Simulation summary

Calculations on RhSnS4 (#12) with r2SCAN+rVV10 yield a layer net moment of 0.74 μB per formula unit, a layer thickness between outermost nuclei of 2.83 Å, a layer spacing in the crystal of 5.35 Å and a shortest contact between layers of 3.36 Å.
With r2SCAN+rVV10, we obtain for the (10-14) surface of TlSmSe2 (R-3m) (ending in Se over TlSm) a surface energy of 0.50 J/m².
Calculations on an Y4PTe3(201) slab (#65) (top layer Y, then Y2PTe3) with r2SCAN+rVV10 yield an outer atoms move out from slab middle (Y) of -0.40 Å.
With r2SCAN+rVV10, we obtain for the (116) surface of CuIn2AsTe2 (I-4m2) (ending in Te over CuIn2As) a surface energy of 0.54 J/m².
Calculations on the (100) surface of KCaBr3 (Pnma) (ending in 2 Br over K) with r2SCAN+rVV10 yield an outer atoms move out from slab middle (Br) of -0.20 Å.
With r2SCAN+rVV10 with HSE06 band edges, we obtain for a S-site vacancy in BS2 (boron disulfide) (#14) (site 4e at 0.39 0.74 0.78, in the growth that favours it most) a formation energy with Fermi level in mid gap of 0.87 eV.
With r2SCAN+rVV10, we obtain for GeTe (germanium(II) telluride) (#62) a nearest neighbours (Ge–Te) of 2.74 Å.
With DFT (r2SCAN), we obtain for a HfRh3(110) slab (#221) (top layer HfRh, then 2 Rh) a work function of 4.00 eV.